a free-standing (111) film of 5 cation layers cut from monoclinic (P21/c) HfO2, in-plane lattice relaxed, with areas as cut, bare by r2SCAN+rVV10 (remark: not checked against measurements) → CN_eff (cation layer 1 from the surface, two-face average) 5.6, CN_eff (cation layer 2 from the surface, two-face average) 6.7, CN_eff (cation layer 3 from the surface, two-face average) 6.7
unsupported 6-cation-layer (001) slab cleaved from ferroelectric o-Hf0.5Zr0.5O2 (Pca21), polar axis c, Hf and Zr in alternate planes, at -1.5% biaxial strain, with 1 × (OH⁻ added on the positive face and H⁺ added on the negative face) per 26 Å² cell by r2SCAN+rVV10 (remark: not checked against measurements) → effective coordination number in cation layer 1, counted from the positively polarized surface 5.6, effective coordination number in cation layer 2, counted from the positively polarized surface 6.8, effective coordination number in cation layer 3, counted from the positively polarized surface 6.8, effective coordination number in cation layer 4, counted from the positively polarized surface 6.8, effective coordination number in cation layer 5, counted from the positively polarized surface 6.7, effective coordination number in cation layer 6, counted from the positively polarized surface 5.8
a free-standing (101) film of 5 cation layers cut from tetragonal (P42/nmc) ZrO2, indexed on a 3.6 × 3.6 × 5.2 Å cell, with 1 × (O added as a peroxide) on each face per 45 Å² cell by r2SCAN+rVV10 (remark: not checked against measurements) → CN_eff (cation layer 1 from the surface, two-face average) 6.1, CN_eff (cation layer 2 from the surface, two-face average) 6.9, CN_eff (cation layer 3 from the surface, two-face average) 6.9